Hf2CuSi4 (010) in Cmcm / r2SCAN+rVV10 / surface energy 2.06 J/m²
AgMg2InTe4 (110) in I-42m / DFT-r2SCAN / surface energy 0.33 J/m²
BaHg2Sn2 (310) in C2/m / DFT-r2SCAN / surface energy 0.50 J/m²
Rb4HfS4 (103) in I-42m / r2SCAN+rVV10 (remark: perhaps lowered by a distortion) / surface energy 0.24 J/m²